Computed values

[RPBE//r2SCAN+rVV10] bare Al(100) following chlorine adsorption, 12.6 × 10¹⁴ cm⁻² Cl added, removal of one surface atom as AlCl3(g), A = 1.27 nm² per surface cell (remark: not checked against measurements; a rebuilt layer, which a real surface needn't reach; an upper bound): E_rem, lowest value among the sites found, any ligands sourced from the surface = -0.24 eV
[transition-state theory on rev-vdW-DF2//r2SCAN+rVV10] pristine Ru(0001), reaction HfCl4 → HfCl3* + Cl* at a full inhibitor layer of benzotriazole (bound by benzotriazole → C6H5N3*; 1.9 per nm²), less one molecule per cell,, in-plane cell area 1.57 nm², pressure of the gas 10 Pa (remark: not checked against measurements; the product can fall back, so it assumes a further step that takes 1 s; with estimated vibrations): log10 of the net rate per site in s⁻¹ at 150 °C, for this reaction in the absence of competing ones = -0.2, log10 of the net rate per site in s⁻¹ at 250 °C, for this reaction in the absence of competing ones = 0.0, log10 of the net rate per site in s⁻¹ at 350 °C, for this reaction in the absence of competing ones = 0.1
[r2SCAN+rVV10] a-Al2O3/a-InGa3Zn2O8 interface with a nearby oxygen vacancy, 1.2 Å into the amorphous Al2O3 from interface 1, total charge 0, reaction: the O vacancy + H2 → 2 H on its cations (remark: one path at one site in one model; not checked against measurements): forward reaction barrier = 0.55 eV
[DFT-r2SCAN] RhAl [Pm-3m], isolated 1.04 nm thick (100) slab, conduction along [011] at 300 K, 7 layers of atoms, each face ending in aluminum (remark: not checked against measurements; the relaxation wasn't fully converged; magnetic here, unlike the bulk, perhaps spuriously; functionals differ widely on its moments): Sharvin conductance per unit width = 9.26 G₀/nm, G_ballistic/A = 0.688 ×10¹⁵ S/m², per-area ballistic conductance ratio (G/A)/(G/A)_bulk = 1.67, conductivity relative to bulk at the same constant relaxation time = 1.20, majority-spin fraction of the ballistic conductance = 77 %
[DFT-r2SCAN] amorphous InGaZnO4, Zn atom (bonded to 4 O; 3.71 Å from the defect) at an O vacancy holding two H (charge +2; as one H on metal and a hydroxyl; the missing O was bonded to 2 In, 1 Ga and 1 Zn; nearest metals Ga at 2.0 Å, In at 2.2 Å, Zn at 2.5 Å, In at 2.5 Å and Zn at 3.2 Å) (remark: such values missed their lab check; a learned potential made the glass; the sign means little, as η is near 1): ⁶⁷Zn NMR quadrupolar coupling parameter C_Q = -21.6 MHz, EFG tensor asymmetry = 0.97
[r2SCAN+rVV10] Pca2₁ HfO2 with 6.25% Si on the cation sites, (001) film, in-plane biaxial strain +1%, a single quasi-random Hf30Si2O64 configuration (remark: the polar phase is strongly distorted): CN_eff(Si) = 4.9, mean bond length at Si sites = 1.758 Å, CN_eff(Hf) = 6.3, mean bond length at Hf sites = 2.117 Å, CN_eff(O) = 3.0, mean bond length at O sites = 2.074 Å
[scalar-relativistic ωB97M-V] isolated system of one neutral molybdenum atom and one neutral indium atom, lowest state found, classical two-body scattering using the repulsive portion of V(R), COM collision energy (remark: not checked against measurements): σm at 100 eV = 5.26 Å², σm at 300 eV = 3.28 Å², σm at 1000 eV = 1.85 Å², σm at 3000 eV = 1.01 Å²
[r2SCAN-D4//ωB97X-D3(BJ)] dissociative electron capture by gaseous SnFI3 to give SnFI2⁻ and atomic iodine (remark: not checked against measurements): reaction threshold energy from thermochemistry at 0 K = -1.58 eV
[DFT-PBEsol] rhombohedral LaAlO3, C diffusing interstitially, path: the lowest for long-range travel within one plane, charge +4 (remark: rough, as the host's stress is far from linear; a rival form or path lies close; depends on the cell's size; not checked against measurements): migration volume ΔVm = ∂Em/∂P = 3.7 Å^3, dE_m/dε for in-plane biaxial strain, (001) plane (ε > 0 in tension) = 163 meV/%, min. dE_m/dε over orientations (uniaxial stress ∥ [100], tensile ε > 0) = -82 meV/%, maximum strain derivative of the migration barrier over orientations, uniaxial stress along [100] (tensile strain positive) = 179 meV/%
[PBEsol on r2SCAN+rVV10 geometries] wurtzite AlN(0001) capacitor with B-terminated ZrB2(0001) electrodes under short-circuit boundary conditions, ferroelectric: 8 cation layers, single domain, electrodes: AlB2-type ZrB2 strained to the ferroelectric, interfaces: abrupt (remark: the same calculation in r2SCAN+rVV10 missed its lab check; includes any change in the interface's bonding): change in electron Schottky barrier height on polarization reversal (P away from minus toward the electrode) = -1.33 eV
[CCSD(T)//ωB97X-D3(BJ)] the gas-phase dissociative electron attachment e⁻ + NH2Cl → NHCl + H⁻ (remark: not checked against measurements): reaction threshold energy from thermochemistry at 0 K = 3.16 eV
[optB88-vdW//rev-vdW-DF2] reaction Al(EtCp)I* → Al(EtCp)* + I* on Al/Ni-terminated NiAl(110) (remark: the same calculation in rev-vdW-DF2 missed its lab check; no saddle was found on the path): energy of the highest point on the proposed path relative to the adsorbed reactant = 0.00 eV
[DFT-r2SCAN] random bcc Mo0.833Re0.167 at a shear displacement of b/2 on the (110) plane (b = 1/2[1-11]), without solute segregation (remark: not checked against measurements): generalised stacking-fault energy (GSFE) = 1371 mJ/m²
[a collision-limit estimate on CCSD(T)//PBE0-D3(BJ)] gas-phase reaction SbCl2 → SbCl + Cl (remark: not checked against measurements): upper bound on log10(k∞/s⁻¹) at 200 °C = -18.0, upper bound on log10(k∞/s⁻¹) at 300 °C = -12.2, upper bound on log10(k∞/s⁻¹) at 400 °C = -8.0
[r2SCAN-D4//ωB97X-D3(BJ)] the gas-phase dissociative electron attachment e⁻ + MnOCl → MnO + Cl⁻ (remark: not checked against measurements): reaction threshold energy from thermochemistry at 0 K = -0.05 eV
[r2SCAN+rVV10 with HSE06 band edges] wurtzite CdSe [P63mc], interstitial Zn, in the growth that favours it most, with chemical potentials relative to the elements of -0.2 eV for Zn (remark: a lower state may be missing; not checked against measurements): formation energy in the 0 charge state with the Fermi level at the valence band maximum = 2.00 eV
[DFT-HSE06] ZnO, Na substituting for Zn (Na_Zn), in the q = -1 charge state: shortest Na–O distance around Na (×3) = 2.17 Å, force constant k of the Na–O stretch (3 nearest O atoms) = 3.8 eV/Å², 4th shortest Na–O interatomic distance = 2.20 Å, Na–O stretching force constant for the 4th nearest O atom = 3.1 eV/Å²
[RPBE//r2SCAN+rVV10] fluorinated β-Ga2O3 (010) surface with an F coverage of 11.6 nm⁻², reaction Ga* + 3 F* + H2O(g) → Ga vacancy + GaF2(OH)(g) + HF(g) at a top Ga atom (originally bonded to 3 F and 2 O), A = 1.37 nm² per surface cell (remark: r2SCAN+rVV10 missed its lab check on which materials etch; the surface is metastable, as it has a lower form): overall reaction energy per removed atom = 2.39 eV
[r2SCAN-D4//ωB97X-D3(BJ)] gas-phase dissociation Si(nBu)F2 → SiF2 + nBu (remark: not checked against measurements): 0 K bond dissociation energy = 1.77 eV
[rev-vdW-DF2] transition state for inward diffusion of S at Al3Sc(111) with mixed Al/Sc termination, sulfur coverage 1.1 nm⁻², connecting the most favorable sites at most 2.15 Å and 2.15–4.3 Å beneath the surface (remark: the saddle leads to a state with a displaced host atom): smaller of the two sulfur normal-mode frequencies transverse to the reaction path with the host immobilized = 278 cm-1, S vib. freq. (fixed host, higher of 2 modes ⊥ to path) = 373 cm-1
[DFT-r2SCAN] fcc Rh(111) / ≈20 Å melt-quenched a-TaN / fcc Rh(111), lowest-energy of 3 small structures, listed bottom→top, close-packed directions aligned, lower and upper leads twinned (remark: a learned potential made the glass): net sheet charge density of the lower Rh (Bader partitioning) = -5.6 e/nm², Q_Bader/A of the TaN = 11.2 e/nm², upper rhodium net Bader charge per unit area = -5.6 e/nm²
[DFT-r2SCAN] a Si dangling bond (backed by three N) near the interface of Si3N4 on GaN(1-100), 5.0 Å into the amorphous Si3N4 from interface 2, total charge 0, reaction: Si• + H2 → Si-H + H (remark: one path at one site in one model; the released atom ends up bonded, not free; an end point may not be fully relaxed; the bonds that change differ from those named; not checked against measurements): initial-state energy relative to the isolated neutral dangling bond and gas-phase H2 = 0.63 eV, ΔE(∞), reactants and products each at infinite separation = 0.90 eV
[ωB97M-V//ωB97X-D3(BJ)] gas-phase dissociation MnMe(CO)3⁺ → Mn(CO)3 + CH3⁺ (remark: not checked against measurements; far from the other functionals; a ground state's spin is unsure): 0 K dissociation energy = 5.49 eV
[DFT-r2SCAN] baddeleyite (ZrO2), F substituting for O complexed with a F interstitial defect (F_O–F_i), global-minimum configuration found for each charge state (remark: not checked against measurements): minimum principal component of the elastic dipole tensor for q = 0 (positive = expansive) = -2.7 eV, median of the three elastic dipole tensor eigenvalues for the defect with charge 0 (positive when the crystal tends to expand) = 1.7 eV, largest principal value of the elastic dipole tensor in charge state 0 (positive for lattice expansion) = 4.9 eV
[LDA on r2SCAN+rVV10 geometries] Mg dopant on the Ga sublattice at the (21-30)-plane 180° domain wall in wurtzite GaN, IDB* inversion domain boundary, kinks every 2½ unit cells, wall step by motion of these kinks, defect charge -1, 1 defect per 87 Å² of wall (remark: not checked against measurements; uncorrected for its images' field, which can attract the wall): defect binding energy at the domain wall, where positive values favor binding = 0.093 eV, energy difference between the two domains (absolute value) = 0.000 eV
[ωB97M-V//ωB97X-D3(BJ)] the product complex of the gas-phase ligand exchange MoOF4 + AlH(CH3)2 → MoH(O)F3 + Al(CH3)2F, singlet (remark: not checked against measurements): relative enthalpy at 298 K (vs. separated reactants) = -208.7 kJ/mol
[r2SCAN-D4//ωB97X-D3(BJ)] gaseous Ir(EtCp)(CO), name: carbonyl(ethylcyclopentadienyl)iridium (remark: the singlet is spin-contaminated, so the true gap may differ much; a ground state's spin is unsure): relative electronic energy of the singlet (triplet = 0) = 0.08 eV
[harmonic transition-state theory on optB88-vdW//rev-vdW-DF2] scission of surface-bound CNH2 into surface-bound NH2 and a carbon adatom on the N/Ti termination of TiN(100) (remark: the same calculation in rev-vdW-DF2 missed its lab check on barriers): log10(k1/s⁻¹), forward step, T = 200 °C = 7.8, log10(k1/s⁻¹), forward step, T = 300 °C = 8.9, log10(k1/s⁻¹), forward step, T = 400 °C = 9.6, log₁₀(k_−1/s⁻¹), reverse step, per site with θ = 1 for each reacting adsorbate, T = 300 °C = 6.3
[rev-vdW-DF2] 3-layer stack of H-MoTe2 in AbA CaC AcA stacking, stacking listed bottom to top, anions in uppercase (remark: not checked against measurements): separation of the closest atomic planes of layers 1 and 2 (numbered bottom to top) = 3.444 Å, separation of the closest atomic planes of layers 2 and 3 (numbered bottom to top) = 3.403 Å
[DFT-r2SCAN] monoclinic (P21/c) ZrO2 with Gd on 6.25% of the cation sites, Si on 3.12% of the cation sites and compensating vacancies on 1.56% of the O sites, stress-free, one quasi-random Zr29Gd2SiO63 cell (remark: not checked against measurements): min(apc, bpc, cpc) = 5.183 Å, bpc (apc ≤ bpc ≤ cpc) = 5.211 Å, largest of the three pseudocubic cell lengths = 5.379 Å
[LC-ωPBE-D3(BJ)/SMD//B3LYP-D4] Si-O bond-breaking step in wet etching of Hf silicate by aqueous HF (cluster model Si(OH)3-OHf(OH)3), 1 M etchant, 3 more waters treated explicitly, associative channel (remark: this method missed its lab check; the metal has fewer neighbors than in many solids, so may react far more easily than its film; the metal may hold too few waters; forms with a further bridge, which can be much lower, were left out): activation free energy at 25 °C (largest rise from the reactants or any earlier minimum) = 61.1 kJ/mol, log10(k_Eyring/s⁻¹) per bond at 25 °C with 1 mol/L etchant = 2.1
[PBEsol ΔSCF on r2SCAN+rVV10 geometries] bare Cu(111) surface, C atom (bonded to 3 H and S) of intact adsorbed MeSO3H, adsorption density 1.14 nm⁻² (remark: its lab check passed, but had no case like this): C 1s core-level binding energy (CLBE, Fermi-level reference, aligned to one measured peak) = 285.54 eV